Calculated properties

## Ge₂SeTe, 2D sheet, +3% uniaxial strain along a shortest lattice vector, other dimensions held
GLLB-SC results
remark: doubtful
hole conductivity effective mass (directional harmonic mean): 0.188 mₑ

## C₄Si (space group R3m), -2.4% uniaxial strain along [0001]
GFN1-xTB (tight binding) results
hole conductivity effective mass (directional harmonic mean): 0.989 mₑ

## C3H3N7O3 (space group P-1), +1.6% biaxial strain in the (100) plane
r2SCAN+D3(BJ) results
hole conductivity effective mass (directional harmonic mean): 4.293 mₑ
strain energy: 0.430 meV atom⁻¹
average in-plane stress (tensile positive): 0.388 GPa

## In₄SiO₈ (space group C2/m)
DFT (PBEsol) results
remark: doubtful
hole conductivity effective mass (directional harmonic mean): 3.611 mₑ